Calculated properties

formula & symmetry & case & functional & remark & Si-29 contact hyperfine constant [MHz] & axial spin-dipolar term b of the ²⁹Si A-tensor (A∥ = a$_{iso}$ + 2b) [MHz] \\
\hline
4H-SiC & P63mc & C on Si's site next to interstitial C, 4H polytype, charge +1, spin 1/2, on the quasi-cubic site of Si, about Cs symmetry, nucleus: Si with 4 C at 1.86 to 1.89 Å, 2.6 Å from the atom with the most spin, mean of 2 alike & r2SCAN on HSE06 geometries & the isotropic part lacks core polarization & -55.7 & -2.95 \\
diamond cubic Si & Fd$\bar{3}$m & Au–Al defect pair (AuSi–AlSi), charge 0, spin 1, about C3v symmetry, nucleus: Si with 3 Si at 2.34 to 2.37 Å and 1 Al at 2.43 Å, 4.05 Å from the atom with the most spin, mean of 3 alike & r2SCAN on HSE06 geometries & the ground state is unsure; the isotropic part lacks core polarization & -10.0 & -2.57 \\
α-quartz SiO$_{2}$ & - & Cu–C defect pair (Cu$_\text{i}$–C$_\text{O}$), charge +2, spin 1/2, about C1 symmetry, nucleus: Si with 3 O at 1.57 to 1.68 Å and 1 C at 1.84 Å, 1.84 Å from the atom with the most spin & HSE06 hybrid DFT & may be spin-contaminated; the isotropic part lacks core polarization & 28.7 & -2.20 \\
β-Si$_{3}$N$_{4}$ & P6$_{3}$/m & Ir on the Si site (IrSi), charge -1, spin 1, about Cs symmetry, nucleus: Si with 4 N at 1.66 to 1.76 Å, 2.98 Å from the atom with the most spin, mean of 2 alike & HSE06 hybrid DFT & the ground state is unsure; the isotropic part lacks core polarization & -7.82 & 0.65 \\